First-principles data

Compound  Space group  Theory  Average DOS within approximately ±0.2 eV of the Fermi level [states/eV per atom]  Fermi-surface average of vF [10⁵ m/s]  Near-EF spin polarization [%]  Largest local magnetic moment (spin contribution) [Bohr magnetons]
tetragonal Al2CoRh  P4/mmm, #123  PBEsol  0.395  3.301  14.70  0.172